DFT results

| formula | space group | system | theory | result |
|---|---|---|---|---|
| Ag3AsS4 | Pmn21 | - | r²SCAN | density 4.84 g/cm³; energy above competing phases -2 meV/atom; cohesive energy 3.06 eV/atom |
| Si: the Si(001) surface with 1 O, 1 Si and 1 H added, structure 4787f5 | - | - | PBEsol | energy from the start -0.11 eV |
| In1 O8 Sb1 Zr2 | C2/m | - | r²SCAN | magnetic moment 0.00 μB per atom |
| Ba2 Bi1 Ca1 O6 | R-3 | - | r²SCAN | density 6.36 g/cm³; cohesive energy 4.80 eV/atom; states at Fermi level 0.595 per eV per atom |
| Li5NBr2 | Immm | - | r²SCAN | magnetic moment 0.00 μB per atom |
| Hf1 N2 Ta1 | R-3m | - | r²SCAN | magnetic moment 0.00 μB per atom |
| Cl5 K1 Na4 | R-3m | - | a fit to the RPA's screening (on r2SCAN's bands) | inverse range of the screening 1.26 Å⁻¹ |
| thallium tin triiodide | Pnma | - | r2SCAN+rVV10 | density 5.99 g/cm³; energy above competing phases -4 meV/atom; cohesive energy 2.65 eV/atom |
| BaCaSi2 | Pmmn | (001) surface | GGA-PBE | work function 1.88 eV |
| Ba2 Bi2 O5 | Pbam | - | HSE | calculated least direct gap 1.67 eV |
| BN: monolayer hexagonal BN with 3 C added and 1 N removed, structure adc6d2 | - | - | PBEsol | energy from the start 0.00 eV |
| Fe1 P1 Ti1 | Pnma | - | r²SCAN | volume 12.2 Å³ per atom |